Simulation summary

DFT-r2SCAN predicts that matlockite-type BaHBr has a net moment of 0.00 μB/atom.

DFT-HSE06 predicts that KLiZrS3 (Cmcm) has a volume of 22.1 Å³/atom.

G0W0@r2SCAN gives MgZnS2 (P-4m2) a theoretical excess of the least direct gap over the band gap by G0W0, before the exciton of 0.00 eV.

HSE06+D3 predicts that Cu2Al2Te3Se (C2) has a volume of 24.9 Å³/atom.

Boltzmann equation in PET-MAD, on a structure that the potential relaxed and DFT didn't gives CaB2C2 (I4/mcm) (temperature: 300) a share of the lattice thermal conductivity that is tunnelling between modes at 300 K by the Boltzmann equation in a learned potential of 1.65 %, a share of the heat-carrying phonons' scattering that is by four-phonon collisions at 300 K by the Boltzmann equation in a learned potential of 8.1 %, a free path beyond which half of the heat is carried at 300 K by the Boltzmann equation in a learned potential of 22.9 nm, a lattice thermal conductivity along a at 300 K by the Boltzmann equation in a learned potential of 37.34 W/(m K), a lattice thermal conductivity along b at 300 K by the Boltzmann equation in a learned potential of 37.34 W/(m K) and a lattice thermal conductivity along c at 300 K by the Boltzmann equation in a learned potential of 14.62 W/(m K).

r2SCAN+rVV10 predicts that Al4As3P (P-43m) has a net moment of 0.00 μB/atom.

r2SCAN+DMFT at 600 K with a fixed double counting, paramagnetic gives D019 Ti3In (double counting: fixed, bands: r2scan, kelvin: 600) a paramagnet's gap by DMFT of 0.0 eV and a mass enhancement by DMFT of 1.28.

DFT-r2SCAN predicts that Cu2MgIn2S5 (C2221) has a bulk modulus of 70 GPa.

the RPA on formation and cohesion (on r2SCAN's orbitals) predicts that NaCl-type BaS has a cohesive energy by the RPA of 4.70 eV per atom and a formation energy by the RPA of -2.44 eV per atom. In experiments on it, the cohesive energy is 4.7 eV per atom (from formation heats) and the formation enthalpy is -440 kJ/mol (NaCl type (B1), 298 K).

r2SCAN+U gives perovskite MnVO3 (Pnma) a net moment of 0.00 μB/atom.

DFT-r2SCAN gives MnTi2S6 (P-3m1) a shear modulus of 22 GPa and a Young's modulus of 53 GPa.

DFT-r2SCAN predicts that the (201) surface of ScCoSn (Pnma) has a surface energy of 1.44 J/m2.

r2SCAN+rVV10 gives YCrB4 (Pbam) a density of 5.21 g/cm³, an energy above competing phases of -114 meV/atom, a cohesive energy of 6.27 eV/atom and a states at Fermi level of 0.04 per eV per atom. In the lab, YCrB4 (Pbam) shows a density of 5.14 g/cm³ (YCrB4 type).

r2SCAN+D4 predicts that the (20-1) surface of P4O3S6 (P21/m) has a surface energy of 0.14 J/m2.

DFT-r2SCAN predicts that Fe3Ir8 (C2/m) has a bulk modulus of 303 GPa.

DFT-r2SCAN predicts that SrLaO2(O2) (Cm) (remark: the magnetic order is undecided) has a net moment of 0.17 μB/atom.

the RPA on the bulk modulus (on r2SCAN's orbitals) gives Ag3PS4 (I-42m) a bulk modulus by the RPA of 59.7 GPa.

DFT-r2SCAN predicts that Mn2CoSn (Imm2) has a density of 7.91 g/cm³, an energy above competing phases of 142 meV/atom, a cohesive energy of 3.64 eV/atom and a states at Fermi level of 0.56 per eV per atom.

QSGW predicts that MgHgSn2As4 (I-4) has a theoretical band gap of 0.56 eV.

DFT-r2SCAN gives K2NiF4-type Sr2MnO4 a net moment of 0.00 μB/atom.

DFT-r2SCAN predicts that NaSrVO4 (Cmcm) has a volume of 15.3 Å³/atom.

DFT-r2SCAN gives the (021) face of Gd3Os (Pnma) a surface energy of 1.06 J/m2.

DFT-r2SCAN predicts that the (0001) surface of δ-Ni2Al3 (P-3m1) (no spin) has a work function of 4.39 eV.

DFT-r2SCAN predicts that Fe4Pt (I4/m) has a largest atomic moment of 2.96 μB, a magnetisation of 2.20 T, a size of the spin polarisation at Fermi level of 55 % and a lead of parallel spins over the best other order of 128.8 meV per magnetic atom.